First-principles data

## reaction chd* → cyclo[CH₂CHCHCHCHCH]* + H* on Mo(110) precovered with 2.9 (CH₃)₃CN per nm², 1.75 nm² cell, chd: 1,3-cyclohexadiene
harmonic transition-state theory on RPBE//rev-vdW-DF2 results
remark: may be too fast, as any rise to the separated fragments isn't counted; the reactant is unbound in this method, so this means little
log₁₀ of the forward rate constant kf (s⁻¹) at 200 °C: 10.1
log₁₀ of the forward rate constant kf (s⁻¹) at 300 °C: 10.6
log₁₀ of the forward rate constant kf (s⁻¹) at 400 °C: 10.9